formula, case, method, remark, O K-edge absorption onset at a cross section of 0.25 Mb [eV], center of gravity of the O K-edge absorption from 528 to 548 eV [eV], O K-edge absorption peak energy (single peak) [eV]
amorphous InGaZnO4, "O atom (neighbours Ga at 1.81 Å (which has 4 O), Ga at 1.82 Å (4 O), Zn at 1.96 Å (4 O)), undefected host, quenched structure no. 3, broadening width 1 eV, energies corrected to reproduce the experimental peak in ZnO", r²SCAN with a full core hole, such values missed their lab check; a learned potential made the glass, 532.78, 538.95, 536.2